formula	symmetry	system	method	remark	result
V2FeIr9	P4/mmm	-	PBEsol+DMFT	not the ground state	largest screened d-shell local moment in the paramagnetic phase 1.953 μ_B; largest instantaneous d-shell moment m_inst 2.448 μ_B
NaRhSe2	No. 166	-	PBEsol+DMFT	-	largest screened d-shell local moment in the paramagnetic phase 0.036 μ_B; largest instantaneous d-shell moment m_inst 1.164 μ_B
O9Sr3Ta2Ti	No. 164	neutral vacancy on the oxygen sublattice (next to 1 Ta and 1 Ti), 30 atoms/cell	PBEsol+DMFT	-	largest screened d-shell local moment in the paramagnetic phase 0.658 μ_B; largest instantaneous d-shell moment m_inst 1.496 μ_B
gupeiite (triiron silicide)	-	manganese replacing iron (next to 4 Fe and 4 Si), 16.7% Mn substitution	PBEsol+DMFT	-	largest screened d-shell local moment in the paramagnetic phase 2.202 μ_B; largest instantaneous d-shell moment m_inst 2.511 μ_B
CaCrF5	No. 12	iron replacing chromium (site 1 of 2), substitution level 1/4	PBEsol+DMFT	-	largest screened d-shell local moment in the paramagnetic phase 4.827 μ_B; largest instantaneous d-shell moment m_inst 4.843 μ_B
Fe2HfSi2	Pbcm	(010) surface, 6.9 Å film	PBEsol+DMFT	-	largest screened d-shell local moment in the paramagnetic phase 0.932 μ_B; largest instantaneous d-shell moment m_inst 1.919 μ_B; quasiparticle mass renormalization 2.218
BiMnSbSc3Zr3	No. 174	-	PBEsol+DMFT	-	largest screened d-shell local moment in the paramagnetic phase 1.178 μ_B; largest instantaneous d-shell moment m_inst 2.341 μ_B; quasiparticle mass renormalization 1.281
Cr3Hf2N7Ti2	No. 160	-	PBEsol+DMFT	-	largest screened d-shell local moment in the paramagnetic phase 1.937 μ_B; largest instantaneous d-shell moment m_inst 2.456 μ_B
TiHg2Cd	P4/mmm	neutral Hg-on-Ti antisite, 32-atom cell	PBEsol+DMFT	-	largest screened d-shell local moment in the paramagnetic phase 1.144 μ_B; largest instantaneous d-shell moment m_inst 2.060 μ_B
GaIr2Ni	No. 225	-	PBEsol+DMFT	-	largest screened d-shell local moment in the paramagnetic phase 0.366 μ_B; largest instantaneous d-shell moment m_inst 1.076 μ_B
Al2Co3Ga2	No. 166	(0001) surface, film thickness 6.4 Å	PBEsol+DMFT	-	largest screened d-shell local moment in the paramagnetic phase 0.162 μ_B; largest instantaneous d-shell moment m_inst 1.355 μ_B; quasiparticle mass renormalization 1.268
Co2Ni3Pd3	No. 10	-	PBEsol+DMFT	-	largest screened d-shell local moment in the paramagnetic phase 1.559 μ_B; largest instantaneous d-shell moment m_inst 1.883 μ_B; quasiparticle mass renormalization 3.462
Cu2O4Sc	No. 15	lanthanum replacing scandium, substitution level 1/4	PBEsol+DMFT	doubtful: the cells may differ in a second way, such as a distortion that only some of them made, so their differences needn't come from the stated change	largest screened d-shell local moment in the paramagnetic phase 0.641 μ_B; largest instantaneous d-shell moment m_inst 0.900 μ_B
FeNb6Sn	No. 200	lead replacing tin, substitution level 1/4	PBEsol+DMFT	-	largest screened d-shell local moment in the paramagnetic phase 0.975 μ_B; largest instantaneous d-shell moment m_inst 2.147 μ_B
Fe6GaGe	P-6m2	-	PBEsol+DMFT	-	largest screened d-shell local moment in the paramagnetic phase 1.395 μ_B; largest instantaneous d-shell moment m_inst 2.146 μ_B
Al3Fe4Ge	No. 123	-	PBEsol+DMFT	-	largest screened d-shell local moment in the paramagnetic phase 0.528 μ_B; largest instantaneous d-shell moment m_inst 1.703 μ_B
Fe6Ga6Y	No. 71	neutral vacancy on the gallium sublattice (site 3 of 3), 26 atoms/cell	PBEsol+DMFT	-	largest screened d-shell local moment in the paramagnetic phase 1.544 μ_B; largest instantaneous d-shell moment m_inst 2.214 μ_B
Ag2CuS8Ti3	No. 166	-	PBEsol+DMFT	-	largest screened d-shell local moment in the paramagnetic phase 0.047 μ_B; largest instantaneous d-shell moment m_inst 1.450 μ_B; quasiparticle mass renormalization 1.037
MnNi5P	No. 123	-	PBEsol+DMFT	-	largest screened d-shell local moment in the paramagnetic phase 3.642 μ_B; largest instantaneous d-shell moment m_inst 3.783 μ_B
bcc chromium	-	-	PBEsol+DMFT	-	largest screened d-shell local moment in the paramagnetic phase 0.135 μ_B; largest instantaneous d-shell moment m_inst 1.926 μ_B
Cr2O3	-	(010) film, about 8 Å thick, with Al for the outermost Cr	PBEsol+DMFT	-	largest screened d-shell local moment in the paramagnetic phase 2.910 μ_B; largest instantaneous d-shell moment m_inst 3.049 μ_B
AlNV2	No. 194	(11-20) surface, film thickness 4.3 Å	PBEsol+DMFT	-	largest screened d-shell local moment in the paramagnetic phase 0.268 μ_B; largest instantaneous d-shell moment m_inst 1.832 μ_B; quasiparticle mass renormalization 1.333
Al2CoNi2Pt	No. 99	zinc replacing cobalt, substitution level 1/4	PBEsol+DMFT	-	largest screened d-shell local moment in the paramagnetic phase 0.746 μ_B; largest instantaneous d-shell moment m_inst 1.553 μ_B
CuAu-type IrNb	-	-	PBEsol+DMFT	-	largest screened d-shell local moment in the paramagnetic phase 0.112 μ_B; largest instantaneous d-shell moment m_inst 1.714 μ_B
InPtTi	No. 189	-	PBEsol+DMFT	-	largest screened d-shell local moment in the paramagnetic phase 0.377 μ_B; largest instantaneous d-shell moment m_inst 1.647 μ_B; quasiparticle mass renormalization 1.448
Nb5Mo4Co	P4/mmm	-	PBEsol+DMFT	-	largest screened d-shell local moment in the paramagnetic phase 0.535 μ_B; largest instantaneous d-shell moment m_inst 1.756 μ_B; quasiparticle mass renormalization 1.290
AlC2Zr3 MAX phase	-	ruthenium replacing aluminum, substitution level 1/6	PBEsol+DMFT	-	largest screened d-shell local moment in the paramagnetic phase 0.200 μ_B; largest instantaneous d-shell moment m_inst 1.511 μ_B
WRh3	P63/mmc	-	PBEsol+DMFT	-	largest screened d-shell local moment in the paramagnetic phase 0.078 μ_B; largest instantaneous d-shell moment m_inst 1.278 μ_B
L10 FeNi	No. 123	arsenic replacing iron, substitution level 1/16	PBEsol+DMFT	-	largest screened d-shell local moment in the paramagnetic phase 2.281 μ_B; largest instantaneous d-shell moment m_inst 2.610 μ_B
NbNi	No. 123	(110) surface, film thickness 5.7 Å	PBEsol+DMFT	-	largest screened d-shell local moment in the paramagnetic phase 0.209 μ_B; largest instantaneous d-shell moment m_inst 1.833 μ_B; quasiparticle mass renormalization 1.270
2H-CrS2	P63/mmc	neutral S vacancy, 24-atom cell	PBEsol+DMFT	-	largest screened d-shell local moment in the paramagnetic phase 1.259 μ_B; largest instantaneous d-shell moment m_inst 2.264 μ_B
MnHg3Se4	P-43m	Fe substituting for Mn, 1 in 4	PBEsol+DMFT	-	largest screened d-shell local moment in the paramagnetic phase 4.537 μ_B; largest instantaneous d-shell moment m_inst 4.579 μ_B